At the r²SCAN molecular dynamics level, the recoil ejection of F from the surface of F-modified Al(111) (21.8 F nm⁻² added to the bare surface) (outermost surface F, 2-fold coordinated to Al, kicked straight out along the normal, lateral cell area 0.83 nm², 0 K) (remark: not checked against measurements) shows an estimated final outward KE of ejected F following a recoil of 10.32 eV of 0.62 eV and an estimated final outward KE of ejected F following a recoil of 11.42 eV of 1.76 eV.